Compound & Space group & Theory & Net magnetic moment [μB per atom] \\
\hline
NiRh4Ge2 & R-3m & r2SCAN & 0.24 \\